Calculated properties

PBE0-D3(BJ)//ωB97X-D3(BJ) run on gas-phase dissociative electron attachment e⁻ + Sb(NMe2) → Sb⁻ + NMe2 (remark: not checked against measurements; a ground state's spin is unsure) finished: 0 K thermochemical threshold energy = 0.80 eV
PBEsol ΔSCF on r2SCAN+rVV10 geometries run on uncovered (111) face of rhodium, C atom (bonded to O and S) of intact adsorbed COS, 1.01 nm⁻² coverage (remark: its lab check passed, but had no case like this; at best metastable, as a reacted form is lower) finished: binding energy of the C 1s photoemission line (zero at the Fermi level, calibrated using one measured line) = 286.59 eV
HSE06 (partly with r2SCAN force constants) + T-matrix run on zinc-blende GaP in F-43m, no. 216, H in an interstitial position, net charge +1 e (remark: not checked against measurements; the defect's scattering is probably a little low; a weak resonance can come from the cell's size; rough, as an atom is too loosely held to be harmonic) finished: ν_res for phonon scattering = 1.9 THz
ωB97M-V/SMD//B3LYP-D4 run on the aqueous cleavage of the Si-N bond of SiH2(NH2)-NHSiH3 (a cluster model of hydrogen-rich nitride or polysilazane) by F⁻, 3 further explicit waters, etchant at 1 mol/L, associative path (remark: this method missed its lab check) finished: ΔE(IM3, adduct) relative to separated reactants = -57.8 kJ mol⁻¹, electronic energy of TS4 (H transfer) relative to the separated reactants = -29.4 kJ mol⁻¹, electronic energy of INT4 (adduct) relative to the separated reactants = -40.2 kJ mol⁻¹, electronic energy change from the separated reactants to the fifth transition state (silicon–nitrogen bond cleavage) = -31.5 kJ mol⁻¹, product complex (PC) electronic energy relative to infinitely separated reactants = -71.4 kJ mol⁻¹
RPA on r2SCAN's orbitals run on Li atom dissolved interstitially in amorphous Si3N4, charge state +1, averaged over cells (remark: not checked against measurements; a learned potential made the glass; the guest binds to a flaw of the glass in some cells; from 1 of 4 cells) finished: change from r2SCAN in the barrier to migrate 10 Å from the lowest site = -0.01 eV
PBE0-D3(BJ)//ωB97X-D3(BJ) run on gas-phase dissociative ionization e⁻ + Ni(CO)3(py) → Ni(CO)3 + pyridine⁺ + 2 e⁻, py: pyridine (remark: not checked against measurements; the double hybrid and the other functionals disagree) finished: 0 K thermochemical threshold energy = 9.67 eV
PBE0-D3(BJ)//ωB97X-D3(BJ) run on gas-phase dissociative electron attachment e⁻ + Ca(allyl)2 → Ca(allyl)⁻ + allyl (remark: not checked against measurements) finished: 0 K thermochemical threshold energy = 1.67 eV
HSE06 run on threefold-coordinated Si atom bonded to two Si and one O, close to the HfO2/Si(001) interface, 0.5 Å beneath the top (001) surface of Si in contact with HfO2, interface 1 (remark: one site in one model) finished: total spin magnetisation in charge state 0 = 1 μ_B, shortest bond length of the Si atom, to O, charge state 0 = 1.667 Å, intrinsic atomic orbital (IAO) partial charge of Si in charge state 0 = 0.51 e, largest local magnetic moment by Hirshfeld analysis, on Si, charge state 0 = 0.56 μ_B
RPBE//rev-vdW-DF2 run on CH2C(C)C(CH3)CO* → CHC(C)C(CH3)CO* + H* on Ru(10-15) (remark: not checked against measurements) finished: ΔE_rxn (species adsorbed separately) = -0.07 eV
HSE06 run on Zr-substitutional Cr in freestanding ML 1T-ZrS2 (remark: such sites, shapes and spins missed their lab check) finished: N_↑ − N_↓ (q = -1) = 3 μ_B, dNN(Cr–S), q = -1 = 2.47 Å, q_Bader(Cr), charge state -1 = 1.44 e
B3LYP-D4/C-PCM run on Si–N bond rupture upon H3PO4 attack on the silicon nitride model compound Si(NH2)(OH)2-NHSiH3 in aqueous media, associative pathway, 3 additional explicit waters, etchant concentration 1 mol/L (remark: this method missed its lab check; probably overstates the barrier, as another protonated group would leave first; ωB97M-V's Si-N barriers are far below those from measured etch rates) finished: free energy rise between the two structures that determine the ωB97M-V barrier (25 °C) = 21.3 kJ mol⁻¹
r2SCAN run on a-InGaZnO (In:Ga:Zn = 3:2:1), hydroxyl's H at interstitial H (charge -1; with two electrons trapped on metals) (remark: such values missed their lab check, which had only other elements; a learned potential made the glass; some sites may ionize in a larger cell; some sites include a lasting rearrangement of the glass; most sites are probably less stable than at charge +1) finished: average absolute value of C_Q(²H) across 8 sites = 0.239 MHz, smallest ²H NMR quadrupolar coupling magnitude C_Q in a set of 8 sites = 0.139 MHz, ²H quadrupole coupling e²qQ/h (C_Q), largest magnitude among 8 sites = 0.278 MHz, standard deviation (1σ) of the magnitude of the ²H quadrupolar coupling constant C_Q over 8 sites = 0.049 MHz
r2SCAN+rVV10//rev-vdW-DF2 run on reaction Ni(tmeda)Cl2* + BH2* → Ni(tmeda)Cl* + BH2Cl* on Ni(111), tmeda: tetramethylethylenediamine (remark: this method puts whole depositions too far uphill) finished: ΔE_rxn (species adsorbed separately) = -0.73 eV
CCSD(T)//ωB97X-D3(BJ) run on dissociation of CF3CH2OH into CF3CHOH and H in the gas phase, parent molecule: 2,2,2-trifluoroethanol (remark: not checked against measurements) finished: BDE at 0 K = 4.11 eV
r2SCAN run on extra Cu atom in amorphous SiOₓ with x = 1.5, in the +1 charge state, mean over the most stable site of each cell (remark: this method missed its lab check; the glass is a bond-switching model) finished: NN distance around Cu = 1.98 Å
DD-r2SCAN run on wurtzite BeO in P63mc, vacancy of O next to a vacancy of O, in its lowest form at each charge (remark: not checked against measurements) finished: charge-state transition level (0/1+) referenced to the VBM = 5.40 eV, dε(+1/0)/dP, referenced to the VBM = -20 meV/GPa, pressure coefficient of the depth of the (+1/0) charge transition level below the conduction band edge = 71 meV/GPa
rev-vdW-DF2//r2SCAN+rVV10 run on bare Si0.5Ge0.5(100), with buckled dimers (p(2×2)), reaction BCl3 → BCl2* + Cl*, 1.22 nm² cell (remark: not checked against measurements; one random arrangement of the alloy) finished: ΔE, separated reactants → adsorbed products = -1.63 eV
HSE06 run on LaRhGe3 in I4mm, no. 107, crystal structure from r2SCAN finished: ρ₀λ product along a (constant mean free path approximation) = 20.5 ×10⁻¹⁶ Ω m², ρ₀λ product along c (constant mean free path approximation) = 18.6 ×10⁻¹⁶ Ω m², ρ·λ (constant-MFP model, with ρ taken as 3/Tr σ) = 19.8 ×10⁻¹⁶ Ω m²
scalar-relativistic LDA run on an isolated pair of neutral S and Ta atoms, lowest electronic state found, relative to the separate atoms (remark: not checked against measurements; lacks spin-orbit coupling, which matters here) finished: interaction energy at a separation of 1.5 Å = 6.603 eV, interaction energy at a separation of 1.6 Å = 0.859 eV, interaction energy at a separation of 1.8 Å = -5.124 eV, interaction energy at a separation of 2 Å = -6.998 eV
transition-state theory on HSE06-D3(BJ)//r2SCAN+rVV10 run on amorphous WO3 with 4.1 OH/nm² (model of the native oxide on W), reaction SiMe3(NMe2) → SiC5H15N(H)* (in which the surface's O-H bond parts, with what it took from the surface in brackets; SiMe3(NMe2) = (dimethylamino)trimethylsilane), 1.46 nm² supercell, gas pressure 10 Pa (remark: r2SCAN+rVV10 missed its lab check on sticking probabilities; no saddle was found; one patch of a glass that a learned potential made; the product can fall back, so it assumes a further step that takes 1 s) finished: log10(net TOF / s⁻¹) at 150 °C, without competing reactions = 4.4, log10(net TOF / s⁻¹) at 250 °C, without competing reactions = 2.6, log10(net TOF / s⁻¹) at 350 °C, without competing reactions = -0.1, log10(net TOF / s⁻¹) at 450 °C, without competing reactions = -2.1
r2SCAN+rVV10 run on Mg-Ta co-doped wurtzite AlN with 25% Mg and 12.5% Ta on the cation sites, (0001) film, biaxial strain ε = +1%, one quasi-random cation arrangement in an Al30Mg12Ta6N48 cell finished: effective coordination number around Al = 3.9, mean bond distance of Al to its bonded neighbours = 1.904 Å, effective coordination number around Ta = 3.9, mean bond distance of Ta to its bonded neighbours = 1.952 Å, effective coordination number around Mg = 3.9, mean bond distance of Mg to its bonded neighbours = 2.052 Å
r2SCAN+rVV10 run on shorted ferroelectric capacitor with P4mm BaTiO3(001) meeting the terminal Rh plane of RhAl(001) at both interfaces, 17 cation layers, BaO-terminated, CsCl-type RhAl strained to match the film, abrupt interfaces, single domain (remark: not checked against measurements) finished: average out-of-plane polar displacement of cations relative to anions in the bulk = 0.14 Å
r2SCAN+rVV10 run on 2-atom Pt cluster on the Ir(111) surface, lowest-energy structure found, unreacted with the surface (remark: this method missed its lab check) finished: cluster binding energy per atom vs. separated adatoms on the surface (positive = bound) = 0.15 eV, reaction energy for cluster(N) → cluster(N−1) + isolated adatom, all adsorbed = 0.31 eV, E_form per atom (vs. bulk metal) = 0.79 eV, E_bind per atom, free-atom reference (positive = stable) = 5.32 eV
ωB97X-D3(BJ) run on gaseous IrH2Cl, name: chlorodihydridoiridium finished: harmonic wavenumber of normal mode 1 of 6 in order of increasing frequency = 421 cm-1, harmonic wavenumber of normal mode 2 of 6 in order of increasing frequency = 496 cm-1, harmonic wavenumber of normal mode 3 of 6 in order of increasing frequency = 531 cm-1, harmonic wavenumber of normal mode 4 of 6 in order of increasing frequency = 781 cm-1, harmonic wavenumber of normal mode 5 of 6 in order of increasing frequency = 2452 cm-1, harmonic wavenumber of normal mode 6 of 6 in order of increasing frequency = 2490 cm-1
PBEsol on r2SCAN+rVV10 geometries run on Al_Zr–V_O pair at the 180° (100) DW in polar o-phase ZrO2 (Pca2_1), with the tetragonal pattern reversed and the polar layers in register, charge +1, defect at (0, 0, 0) and (-0.25, -0.25, 0.25) of the non-polar parent's cell, 3-fold O site, one defect per 51 Å² of wall, wall moving with oxygen crossing the cation plane (remark: not checked against measurements) finished: Eb of the pristine domain wall (same wall area) = 0.086 eV
LAK on r2SCAN geometries run on amorphous In-Ga-Zn oxide (In:Ga:Zn = 1:4:1), O atom (bonded to 1 In, 1 Ga and 1 Zn at 1.84 to 2.01 Å), defect-free, quenched sample 1 (remark: such values missed their lab check; a learned potential made the glass) finished: electric quadrupole coupling constant C_Q of the O-17 nucleus = 5.04 MHz
optB88-vdW//r2SCAN+rVV10 run on clean (100)-oriented TiN surface, tricarbonyl(2,3-dimethylbutadiene)ruthenium adsorbed on a full inhibitor layer of pyridine (bound by pyridine → C5H4N* + ½ H2; 4.5 per nm²), less one molecule per cell,, 1.78 nm² surface unit cell (remark: not checked against measurements; its electronic state is in doubt) finished: molecular ΔE_ads (negative for binding) = -0.63 eV
harmonic transition-state theory on r2SCAN+rVV10//rev-vdW-DF2 run on CH2CCH2(ads) → CH2CCH(ads) + H(ads) on Al-terminated θ-phase CuAl2(001) (remark: the same calculation in rev-vdW-DF2 missed its lab check on barriers; the surface itself rearranges) finished: log10 of the forward rate constant in s⁻¹ at 200 °C = -1.8, log10 of the forward rate constant in s⁻¹ at 300 °C = 0.8, log10 of the forward rate constant in s⁻¹ at 400 °C = 2.6, log10 of the reverse rate coefficient in s⁻¹ per surface site at 300 °C, for unit coverages of the reacting species = 3.6, log10 of the reactive uptake coefficient per gas-surface collision at T = 300 °C = 0.0
RPBE run on Al in Fm-3m, jump of one solute Sb atom into a neighboring Al vacancy, 2.83 Å jump with fractional vector 0, 0.5, 0.5 (remark: not checked against measurements) finished: migration barrier = 0.27 eV
rev-vdW-DF2//r2SCAN+rVV10 run on clean (110) facet of W, reaction HfCp(NMe2)3 → C11H22HfN3* + H* (by C-H scission; HfCp(NMe2)3 = (cyclopentadienyl)tris(dimethylamido)hafnium) at a full inhibitor layer of trimethoxy(propyl)silane (bound by Si(nPr)(OMe)3 → SiC5H13O2* + CH2O* + ½ H2; 2.0 per nm²), 1.48 nm² surface unit cell (remark: not checked against measurements; the inhibitors move aside, over an unknown barrier) finished: ETS relative to the separated reactants = 0.98 eV, energy barrier with respect to the adsorbed state = 1.80 eV, ETS(inhibited) − ETS(uninhibited), each at its best site = 3.65 eV
rev-vdW-DF2//r2SCAN+rVV10 run on adsorbate-free AlN(10-10), reaction Ge (adatom) + Al (top layer) → Ge (top layer) + Al (adatom) (an adatom's exchange into the top layer), surface cell area 1.23 nm² (remark: not checked against measurements) finished: forward reaction barrier, Ea,fwd = 2.28 eV, energy barrier of the reverse step = 1.11 eV
PBEsol + a Boltzmann size-effect model run on Cd3In in Pm-3m, no. 221, single-crystalline, (111) top surface, I ∥ [10-1], specularity parameter p = 0 at all surfaces (remark: not checked against measurements; its bulk resistivity comes from a calculation that missed its lab check; the lattice has imaginary phonons at 295 K in one or more functionals) finished: film resistivity ρ at t = 5 nm, T = 295 K = 15.1 uOhm cm, film resistivity ρ at t = 10 nm, T = 295 K = 11.6 uOhm cm, film resistivity ρ at t = 20 nm, T = 295 K = 9.68 uOhm cm